HISS predicts that substitutional manganese in carbon (Fd-3m) (spin magnetic moments of 2 and 1 μB in charge states +1 and 0, respectively) has a ΔQ (+1/0) of 0.19 amu^½ Å and a largest single-atom relaxation between charge states +1 and 0 of 0.02 Å. HSE06 predicts that Co at the Al position (Co_Al) in corundum (Al₂O₃) (net spin 2 μB at charge 0 and 3 μB at charge -1, in a metastable form at charge 0) (remark: a lower electronic state was found) has a ΔQ (0/-1) of 1.59 amu^½ Å and a largest single-atom relaxation between charge states 0 and -1 of 0.15 Å. HSE06 predicts that Ge on Si's site next to interstitial Na in α-quartz SiO2 (P3221) (net spin 0 μB at charge +1 and 1 μB at charge 0, in a metastable form at charge +1) (remark: one charge is never the lowest (negative U)) has a ΔQ (+1/0) of 7.94 amu^½ Å and a largest single-atom relaxation between charge states +1 and 0 of 0.81 Å. r2SCAN gives the vacancy-P pair (V_C–P_Si) in 4H-SiC (on the quasi-cubic site of C and the quasi-cubic site of Si, net spin 1 μB at charge +2 and 0 μB at charge +1, in a metastable form at charge +1) a ΔQ (+2/+1) of 1.18 amu^½ Å and a largest single-atom relaxation between charge states +2 and +1 of 0.11 Å. HISS gives Sr on Zr's site in monoclinic ZrO2 (P21/c) (net spin 2 μB at charge +2 and 1 μB at charge +1, in a metastable form at charge +1) (remark: the same atoms are lower as another defect) a ΔQ (+2/+1) of 2.87 amu^½ Å and a largest single-atom relaxation between charge states +2 and +1 of 0.19 Å. r2SCAN gives Zn on Si's site next to interstitial Co in diamond cubic Si (Fd-3m) (net spin 0 μB at charge +1 and 1 μB at charge 0) (remark: the spin is unsure; may be a broken-symmetry spin state; one charge would lose its carrier to a band) a ΔQ (+1/0) of 1.04 amu^½ Å and a largest single-atom relaxation between charge states +1 and 0 of 0.06 Å. r2SCAN predicts that Rh at the Hf position (Rh_Hf) in ordered Hf₀.₅Zr₀.₅O₂ (Pc) (net spin 1 μB at charge -4 and 0 μB at charge -5, in a metastable form at charge -4) (remark: it has rearranged away from the named sites; one charge is never the lowest (negative U)) has a ΔQ (-4/-5) of 3.34 amu^½ Å and a largest single-atom relaxation between charge states -4 and -5 of 0.27 Å. DD-r2SCAN gives the vacancy-Ti pair (V_O–Ti_Hf) in monoclinic HfO₂ (on the O site with 3 Hf neighbours at a mean 2.08 Å, net spin 2 μB at charge 0 and 1 μB at charge -1, in a metastable form at charge -1) a ΔQ (0/-1) of 3.11 amu^½ Å and a largest single-atom relaxation between charge states 0 and -1 of 0.17 Å. HSE06 gives the vacancy-As pair (V_N–As_N) in wurtzite GaN (net spin 0 μB at charge +1 and 1 μB at charge 0, in a metastable form at charge +1) a ΔQ (+1/0) of 3.09 amu^½ Å and a largest single-atom relaxation between charge states +1 and 0 of 0.20 Å.